HSE06-D3(BJ)//r2SCAN+rVV10 gives the etch step *Hf + *OH + HF(g) + NH3(g) → *Hf-F + H2O(g) + NH3(g) (HF turning OH into H2O, with NH3 as the proton's relay) on amorphous HfO₂ with an OH coverage of 6.7 nm⁻² (cell area 1.19 nm²) (remark: not checked against measurements; a better way to the gas may need less; one patch of a glass that a learned potential made; the product is barely a minimum) a total desorption energy of both gaseous products of 1.90 eV.

r2SCAN+rVV10 gives the etch step *In + *OH + HF(g) + NH3(g) → *In-F + H2O(g) + NH3(g) (HF turning OH into H2O, with NH3 as the proton's relay) on bixbyite In₂O₃(111) hydroxylated with 3.4 bridging OH nm⁻² (in-plane cell area of 1.78 nm²) (remark: not checked against measurements; a better way to the gas may need less; includes a rearrangement after desorption) a total desorption energy of the two gaseous products of 1.86 eV.

rev-vdW-DF2//r2SCAN+rVV10 predicts that the etch step (*N)SiF3 + HF(g) + HF(g) → *NH + HF(g) + SiF4(g) (HF breaking the last Si-N back bond, with a second HF as the proton's relay; once the site has reacted with 2 HF) on amorphous Si3N4 with 4.3 NH2 and 4.3 NH per nm² (at the Si that starts bonded to F at 1.57, F at 1.58, F at 1.59 and N at 1.68 Å, whose 1.68 Å bond breaks, 1.16 nm² cell) (remark: not checked against measurements; a better way to the gas may need less; its edge-sharing tetrahedra may be unusually reactive; one patch of a glass that a learned potential made; one site of one small amorphous model; the by-product is still bonded; the reference surface relaxed to a lower form; the surface is metastable, as it has a lower form) has a total desorption energy of the two gaseous products of 0.68 eV.